## gas-phase reaction V(OiPr)4 + NH3 → V(NH2)(OiPr)3 + iPrOH
PBE0-D3(BJ) results
magnitude of the transition state's imaginary frequency: 969 cm-1
N-H distance in the transition state (breaking bond): 1.296 Å
V-O distance in the transition state (breaking bond): 2.150 Å
O-H distance in the transition state (forming bond): 1.170 Å
V-N distance in the transition state (forming bond): 2.063 Å

## gas-phase reaction ZrCl4 + NH3 → ZrCl3(NH2) + HCl
PBE0-D3(BJ) results
magnitude of the transition state's imaginary frequency: 79 cm-1
N-H distance in the transition state (breaking bond): 1.723 Å
Zr-Cl distance in the transition state (breaking bond): 3.202 Å
Cl-H distance in the transition state (forming bond): 1.348 Å
Zr-N distance in the transition state (forming bond): 2.056 Å

## the gas-phase reaction Be(OtBu)2 → Be(OH)(OtBu) + Me2C=CH2
PBE0-D3(BJ) results
magnitude of the transition state's imaginary frequency: 1691 cm-1
C-H distance in the transition state (breaking bond): 1.289 Å
O-C distance in the transition state (breaking bond): 2.058 Å
O-H distance in the transition state (forming bond): 1.357 Å

## gas-phase reaction Ti(NMe2)4 + H2 → TiH(NMe2)3 + HNMe2
PBE0-D3(BJ) results
magnitude of the transition state's imaginary frequency: 990 cm-1
H-H distance in the transition state (breaking bond): 0.966 Å
Ti-N distance in the transition state (breaking bond): 2.091 Å
N-H distance in the transition state (forming bond): 1.389 Å
Ti-H distance in the transition state (forming bond): 1.940 Å

## gas-phase reaction Ti(NEt2)(OMe)3 → TiH(OMe)3 + EtN=CHMe
PBE0-D3(BJ) results
magnitude of the transition state's imaginary frequency: 248 cm-1
C-H distance in the transition state (breaking bond): 2.008 Å
Ti-N distance in the transition state (breaking bond): 2.308 Å
Ti-H distance in the transition state (forming bond): 1.769 Å

## gas-phase reaction AlH2Cl → AlCl + H2
PBE0-D3(BJ) results
magnitude of the transition state's imaginary frequency: 1297 cm-1
shortest Al-H distance in the transition state (breaking bond): 1.586 Å
longest Al-H distance in the transition state (breaking bond): 1.833 Å
H-H distance in the transition state (forming bond): 1.407 Å

## gas-phase reaction Zn(OtBu)2 + H2O → Zn(OH)(OtBu) + tBuOH
PBE0-D3(BJ) results
magnitude of the transition state's imaginary frequency: 908 cm-1
O-H distance in the transition state (breaking bond): 1.207 Å
Zn-O distance in the transition state (breaking bond): 1.951 Å
O-H distance in the transition state (forming bond): 1.219 Å
Zn-O distance in the transition state (forming bond): 1.983 Å

## the gas-phase reaction Pb(OiPr)2 → Pb(OH)(OiPr) + propene
PBE0-D3(BJ) results
magnitude of the transition state's imaginary frequency: 1378 cm-1
C-H distance in the transition state (breaking bond): 1.583 Å
O-C distance in the transition state (breaking bond): 1.653 Å
O-H distance in the transition state (forming bond): 1.119 Å

## gas-phase reaction Si(CH3)3(OC(CF3)(CHC(CF3)(O))) → Si(CH3)3(OH) + CF3CCC(CF3)O
PBE0-D3(BJ) results
magnitude of the transition state's imaginary frequency: 1489 cm-1
C-H distance in the transition state (breaking bond): 1.566 Å
C-O distance in the transition state (breaking bond): 1.47 Å
O-H distance in the transition state (forming bond): 1.156 Å

## gas-phase reaction SiMe3(iBu) → SiHMe3 + Me2C=CH2
PBE0-D3(BJ) results
magnitude of the transition state's imaginary frequency: 644 cm-1
C-H distance in the transition state (breaking bond): 1.777 Å
Si-C distance in the transition state (breaking bond): 2.258 Å
Si-H distance in the transition state (forming bond): 1.630 Å

## the gas-phase reaction Rh(iPr-amd)(CO)2 + H2 → RhH(CO)2 + HiPr-amd, iPr-amd: N,N'-diisopropylacetamidinato
PBE0-D3(BJ) results
magnitude of the transition state's imaginary frequency: 196 cm-1
H-H distance in the transition state (breaking bond): 0.832 Å
Rh-N distance in the transition state (breaking bond): 2.584 Å
N-H distance in the transition state (forming bond): 1.818 Å
Rh-H distance in the transition state (forming bond): 1.857 Å

## the gas-phase reaction SiH3(StBu) → SiH2 + tBuSH
PBE0-D3(BJ) results
magnitude of the transition state's imaginary frequency: 882 cm-1
Si-H distance in the transition state (breaking bond): 1.661 Å
Si-S distance in the transition state (breaking bond): 2.422 Å
S-H distance in the transition state (forming bond): 1.591 Å

## gas-phase reaction AsI3 + NH3 → AsI2(NH2) + HI
PBE0-D3(BJ) results
magnitude of the transition state's imaginary frequency: 226 cm-1
N-H distance in the transition state (breaking bond): 1.508 Å
As-I distance in the transition state (breaking bond): 3.954 Å
I-H distance in the transition state (forming bond): 1.758 Å
As-N distance in the transition state (forming bond): 1.886 Å

## gas-phase reaction Al(CH3CH(CH2)CH3)2(CH3O) → Al(CH3CH(CH2)CH3)(CH3O)(CH3) + CH3CHCH2
PBE0-D3(BJ) results
magnitude of the transition state's imaginary frequency: 459 cm-1
C-C distance in the transition state (breaking bond): 2.144 Å
Al-C distance in the transition state (breaking bond): 2.023 Å
Al-C distance in the transition state (forming bond): 2.103 Å

## gas-phase reaction Pd(Me-amd)2 + H2O → Pd(OH)(Me-amd) + HMe-amd, Me-amd: N,N'-dimethylacetamidinato
PBE0-D3(BJ) results
magnitude of the transition state's imaginary frequency: 159 cm-1
O-H distance in the transition state (breaking bond): 0.994 Å
Pd-N distance in the transition state (breaking bond): 2.552 Å
N-H distance in the transition state (forming bond): 1.723 Å
Pd-O distance in the transition state (forming bond): 2.585 Å

## the gas-phase reaction BCl2(NHMe) → BHCl2 + HN=CH2
PBE0-D3(BJ) results
magnitude of the transition state's imaginary frequency: 449 cm-1
C-H distance in the transition state (breaking bond): 1.895 Å
B-N distance in the transition state (breaking bond): 1.634 Å
B-H distance in the transition state (forming bond): 1.252 Å

## gas-phase reaction TiI4 + H2 → TiHI3 + HI
PBE0-D3(BJ) results
magnitude of the transition state's imaginary frequency: 62 cm-1
H-H distance in the transition state (breaking bond): 1.388 Å
Ti-I distance in the transition state (breaking bond): 3.709 Å
I-H distance in the transition state (forming bond): 1.681 Å
Ti-H distance in the transition state (forming bond): 1.697 Å

## the gas-phase reaction Ta(OEt)5 + H2S → Ta(OEt)4(SH) + EtOH
PBE0-D3(BJ) results
magnitude of the transition state's imaginary frequency: 621 cm-1
S-H distance in the transition state (breaking bond): 1.511 Å
Ta-O distance in the transition state (breaking bond): 2.075 Å
O-H distance in the transition state (forming bond): 1.385 Å
Ta-S distance in the transition state (forming bond): 2.859 Å

## gas-phase reaction Al(N(CH3)2)2(EtCp) → Al(cyclo[C(CHCH3)CHCHCHCH])(N(CH3)2) + HN(CH3)2
PBE0-D3(BJ) results
magnitude of the transition state's imaginary frequency: 434 cm-1
C-H distance in the transition state (breaking bond): 1.656 Å
Al-N distance in the transition state (breaking bond): 1.961 Å
N-H distance in the transition state (forming bond): 1.151 Å

## gas-phase reaction CoBr2 + H2 → CoHBr + HBr
PBE0-D3(BJ) results
magnitude of the transition state's imaginary frequency: 362 cm-1
H-H distance in the transition state (breaking bond): 1.849 Å
Co-Br distance in the transition state (breaking bond): 2.678 Å
Br-H distance in the transition state (forming bond): 1.455 Å
Co-H distance in the transition state (forming bond): 1.590 Å

## the gas-phase reaction Hf(OEt)4 + H2S → Hf(OEt)3(SH) + EtOH
PBE0-D3(BJ) results
magnitude of the transition state's imaginary frequency: 788 cm-1
S-H distance in the transition state (breaking bond): 1.562 Å
Hf-O distance in the transition state (breaking bond): 2.075 Å
O-H distance in the transition state (forming bond): 1.290 Å
Hf-S distance in the transition state (forming bond): 2.899 Å

## the gas-phase reaction BEt3 + HF → BEt2F + C2H6
PBE0-D3(BJ) results
magnitude of the transition state's imaginary frequency: 1070 cm-1
F-H distance in the transition state (breaking bond): 1.149 Å
B-C distance in the transition state (breaking bond): 1.750 Å
C-H distance in the transition state (forming bond): 1.393 Å
B-F distance in the transition state (forming bond): 1.721 Å

## the gas-phase reaction Al(C2H5)2(dmap) → AlH(C2H5)(dmap) + C2H4, dmap: 1-dimethylamino-2-propoxide
PBE0-D3(BJ) results
magnitude of the transition state's imaginary frequency: 666 cm-1
C-H distance in the transition state (breaking bond): 1.60 Å
Al-C distance in the transition state (breaking bond): 2.184 Å
Al-H distance in the transition state (forming bond): 1.706 Å

## gas-phase reaction TiCp2Cl2 + H2O → TiCpCl2(OH) + CpH
PBE0-D3(BJ) results
magnitude of the transition state's imaginary frequency: 1159 cm-1
O-H distance in the transition state (breaking bond): 1.268 Å
Ti-C distance in the transition state (breaking bond): 3.737 Å
C-H distance in the transition state (forming bond): 1.363 Å
Ti-O distance in the transition state (forming bond): 1.939 Å